Computed values

When the Bi(0001)/monolayer SnS junction is calculated with r2SCAN+rVV10, the ideal work of separation (unrelaxed) is 0.382 J m-2, the monolayer–substrate separation is 3.031 angstrom, the work function Φ of the contact is 4.036 eV and the vacuum level shift on adding the 2D layer is 0.001 eV. We ran r2SCAN+rVV10 with HSE06 band edges on WSeTe/PtSTe bilayer (remark: this method failed a lab check: barrier for holes) and found that its E_v(PtSTe) - E_v(WSeTe) is -0.235 eV. When rhombohedral SnSb2Te4(0001) covered by tetragonal MgF2(110) is calculated with r2SCAN+rVV10, the work of separation per unit area is 0.22 J m-2, the smallest cross-interface atomic separation is 2.98 angstrom and the interface dipole barrier is -0.06 eV. When MoxW1−xS2 (x = 0.75)/MoS2 bilayer is calculated with r2SCAN+rVV10 with HSE06 band edges, the E_c(Mo0.75W0.25S2) - E_c(MoS2) is 0.083 eV.